- TaNiTe5 (space group Cmcm): HSE06+SOC undoped conductivity over relaxation time (c, 300 K) 130 ×10¹⁸ per Ω m s, undoped conductivity over relaxation time (c, 600 K) 130 ×10¹⁸ per Ω m s, undoped conductivity over relaxation time (c, 900 K) 140 ×10¹⁸ per Ω m s